GGA-PBE gives FeCrB2 [I41md, tetragonal] (+2% [110] uniaxial strain, lateral dimensions fixed) a N(E) within ~0.2 eV of E_F of 0.561 states/eV per atom, a spin polarisation in the vicinity of the Fermi level of -17.53 %, a max. atomic spin moment m_s of 1.596 Bohr magnetons, a strain energy of 5.467 meV per atom and an applied uniaxial stress (σ > 0 for tension) of 10.47 GPa. GGA-PBEsol predicts that AgInO2 [P3m1] (at 4 GPa) has a N(E) within ~0.2 eV of E_F of 0.378 states/eV per atom and a ⟨v_F⟩ of 1.232 10⁵ m/s. In experiments on BN (F-43m), the band gap is 6.4 eV (zincblende, 300 K, indirect). HSE06 gives zinc blende boron nitride a computed energy gap of 5.90 eV. PET-OMat-S (machine-learned potential) predicts that Ti2ZrPb3O9 [Pmm2, orthorhombic] (+0.8% (001) biaxial strain) has a V/N of 14.2 Å^3/atom. GGA-PBEsol predicts that Cu8PdMg3 [P-4m2, tetragonal] has a V/N of 13.5 Å^3/atom. GGA-PBEsol predicts that CuInSSe [Cc] has an average distance from the In site to its 4 nearest neighbors of 2.550 Å. AM05 predicts that LiSbZr2O6 [P4/mmm, tetragonal] has a CBM effective mass of 0.45 m₀. GGA-PBE predicts that GeBiSbTe4 [P2/m, monoclinic] (+1% (100) biaxial strain) has a V/N of 31.6 Å^3/atom. GGA-PBEsol gives Pb2Cs2Br3Cl3 [R-3m, rhombohedral] (-1% (0001) biaxial strain) an out-of-plane strain normal to (0001) of 1.412 %. As measured, BaTiO3 (P4mm) has a smallest direct gap of 3.05 eV (298 K, optical absorption). GW (G0W0 from PBE) gives orthorhombic perovskite barium titanium oxide a computed minimum direct band gap of 4.492 eV. r²SCAN predicts that a two-dimensional (2D) nanosheet of germanium(IV) selenide (GeSe2) (strained +0.8% along both in-plane axes) has a mean NN distance of 2.568 Å, a thickness d from the bottommost to the topmost atom of 2.964 Å, a minimum first-shell coordination distance d_min of Se of 2.568 Å and a maximum first-shell Se–neighbour separation r_max of 2.568 Å. GGA-PBEsol predicts that PdO2 [P42/mnm] has a N(E) within ~0.2 eV of E_F of 0.820 states/eV per atom.